First-principles data

O vacancy in monoclinic HfO2(010) stack with TiN(001) electrodes and 7.5 extra O per nm² (distance to the outermost electrode plane 7.1 Å, interface 1, in HfO2 (monoclinic), coordination 4 Hf, sheet density 9.4×10¹³ cm⁻²) was studied in HSE06 (remark: one site in one model; only metastable here; a lone defect's would differ; not checked against measurements), where its formation energy at the electrode's Fermi level (against O2 molecules) equals 5.97 eV, its scavenging energy to move this site's O into the electrode (negative if favourable) (on an inner site of the electrode's N, which is pushed towards the interface or into it) equals 5.40 eV, its scavenging energy to move this site's O into the electrode (negative if favourable) (in a vacancy of N that the electrode already has) equals 1.23 eV and its energy to move this site's O to the nearer interface (negative if favourable) equals 3.70 eV.
a Ti vacancy in a stack of amorphous HfO2 and amorphous SiO2 between TiN(001) electrodes with 1.7 more O per nm² (4.2 Å inside the electrode from interface 1 (with the amorphous HfO2), at a site bonded to 6 N, 8.6×10¹³ per cm²) was studied in r2SCAN (remark: one site in one model; not checked against measurements), where its formation energy at the electrode's Fermi level (against hcp Ti) equals 3.00 eV.